Crystal; Space group; Case; Method; Remark; Result
hafnium silicate; I4₁/amd; substitutional Y on the Hf site next to substitutional N on the O site, charge 0, spin 1, about Cs symmetry, nucleus: Si with 3 O at 1.58 to 1.60 Å and 1 N at 1.77 Å, 1.77 Å from the atom with the most spin; DFT-HSE06; the isotropic part lacks core polarization; "A_iso(²⁹Si) 25.1 MHz; b(²⁹Si) (A∥ = a + 2b) -0.34 MHz"
F-43m BAs with [Si_B] = 1.1×10²¹ cm⁻³ (3.12% of B sites); -; periodic dopants in the neutral charge state, lattice vectors of the r2SCAN-relaxed undoped host, spin-orbit effects omitted; LAK on r2SCAN geometries; the same calculation in HSE06 missed its lab check; "electron effective mass from the plasma frequency (undoped host, rigid bands, same n) 0.376 m0; unscreened ħω_p (undoped host, rigid bands, same electron concentration) 2.04 eV"
bare iridium (111) substrate; -; "band of the skeletal bend at C bonded to Co, Ir and O (mixed with the Ir-C stretch of C bonded to Co, Ir and O; skeletal bend at Co bonded to six C and three Ir; the highest in wavenumber of 3 such; one mode per cell) at the reacting site after the step CoCp(CO)2 → Co(C5H5)(CO)* + CO*, cell area 1.0 nm²"; r2SCAN+rVV10; "such values missed their lab check in r2SCAN+rVV10; the product may have lower forms"; vibrational frequency in the harmonic approximation 524 1/cm
zircon-type ZrSiO₄; -; substitutional P on the Si site next to substitutional P on the Si site, charge +1, spin 1/2, about Cs symmetry, nucleus: Zr with 8 O at 2.18 to 2.37 Å, with the most spin; DD-PBE0 on HSE06 geometries; "hardly checked against measurements for such a metal; this charge is never the stable one; much of the isotropic part may be the PAW potential's error; the isotropic part is numerically unsure by about 3 MHz; the orbital term is left out, and may be large; the isotropic part lacks core polarization"; a_iso(⁹¹Zr) 181 MHz
cubic strontium titanate; -; substitutional Mn on the Sr site; DD-RSH-CAM; "the carriers may be the host's own; a charge may not be stable; a further charge may be stable; this method missed its lab check"; maximum stable charge state, q_max 3 e
amorphous indium gallium zinc oxide with an atomic ratio of In:Ga:Zn = 4:2:3; -; "O atom (neighbours Zn at 1.96 Å (which has 3 O), Zn at 2.00 Å (4 O), In at 2.16 Å (5 O), In at 2.20 Å (4 O); 2.58 Å from the defect) at an O vacancy (charge 0; the missing O was bonded to 2 In and 1 Zn; nearest metals In at 1.8 Å, Zn at 2.0 Å, In at 2.1 Å, In at 3.5 Å and Ga at 3.5 Å), smeared by 1 eV, energy axis anchored to the peak position measured for ZnO"; LAK with a full core hole on r2SCAN geometries; "such values missed their lab check; a learned potential made the glass"; "X-ray absorption onset E_onset at the O K edge (0.25 Mb criterion) 531.55 eV; E_centroid (O K-edge XAS, 528–548 eV) 538.47 eV; O K-edge XAS peak position (1st of 3 peaks) 533.5 eV; energy of the 2nd of 3 maxima in the oxygen K-edge X-ray absorption spectrum 535.8 eV; energy position of peak 3 of 3 in the O K-edge absorption spectrum 546.8 eV"
ruthenium monosilicide; Pm3̄m; substitutional Fe on the Ru site; PBEsol on r2SCAN geometries; not checked against measurements; solution energy of Fe relative to bulk Fe and bulk Ru 0.51 eV
clean Cu₂O(111); -; "C atom (in C2H5; bonded to 3 H and C) of reacted AlEt3 (split into C4H10Al (on Cu and O) and C2H5O (with O from the slab, with no bond to the surface)), adsorbate coverage of 0.81 per nm²"; r2SCAN+rVV10; "another termination may be more stable; the surface is metastable, as it has a lower form; other products may be lower"; "smallest bonded C–H distance 1.09 angstrom; length of the longest carbon–hydrogen bond 1.10 angstrom; bond distance R(C–C) 1.51 angstrom; vertical position with respect to the top non-H surface atom prior to adsorption 2.2 angstrom"
hafnium diboride; P6/mmm; nitrogen trapped by the hafnium vacancy; r2SCAN+rVV10 on rescaled r2SCAN geometries; not checked against measurements; "log₁₀ c_v for 50% N trapping at 100 °C (c_v in vacancies per host atom) -15.9; log₁₀ c_v for 50% N trapping at 400 °C (c_v in vacancies per host atom) -9.2; log₁₀ c_v for 50% N trapping at 800 °C (c_v in vacancies per host atom) -6.1"
bare Pd(111) slab; -; Cl atom (bonded to 3 Pd of the surface) of reacted SiCl4 (split into Cl3Si (on Pd) and Cl (on Pd)), adsorbate coverage of 0.95 per nm²; r2SCAN ΔSCF on r2SCAN+rVV10 geometries; "its lab check passed, but had no case like this; other products may be lower"; BE(Cl 2p3/2) relative to the Fermi edge with single-line experimental calibration 198.00 eV
beta-gallium oxide; -; substitutional Sn on the Ga site next to substitutional N on the O site, charge +1, spin 1/2, on the Ga site with 6 O at a mean 2.00 Å and the O site with 3 Ga at a mean 1.87 Å, about Cs symmetry, nucleus: Ga with 4 O at 1.82 to 1.89 Å, 3.46 Å from the atom with the most spin, mean of 2 alike; r2SCAN on HSE06 geometries; "the isotropic part lacks core polarization; in a test radical the isotropic part was over 25% off the all-electron value"; "A_iso(⁶⁹Ga) -9.41 MHz; ⁶⁹Ga anisotropic hyperfine parameter b (A∥ = a + 2b) 0.39 MHz"
gaseous Zr(OMe)4(SMe2); -; name: (dimethyl sulfide)tetramethoxozirconium; G0W0@ωB97X-D3(BJ)//ωB97X-D3(BJ); not checked against measurements; "IE of occupied level 1, numbered from the top with degenerate levels merged 9.1 eV; IE of occupied level 2, numbered from the top with degenerate levels merged 9.6 eV; IE of occupied level 3, numbered from the top with degenerate levels merged 10.0 eV; IE of occupied level 4, numbered from the top with degenerate levels merged 10.3 eV; IE of occupied level 5, numbered from the top with degenerate levels merged 10.7 eV; IE of occupied level 6, numbered from the top with degenerate levels merged 11.8 eV"